Calculated properties

Compound & System & Functional & Remark & Calculated bandgap (counting any defect levels) [eV] \\
\hline
w-GaN:La with La at 16.7% of cation sites & stress-free, one quasi-random Ga40La8N48 cell & HSE06 on r2SCAN+rVV10 geometries & this method missed its lab check & 2.53 \\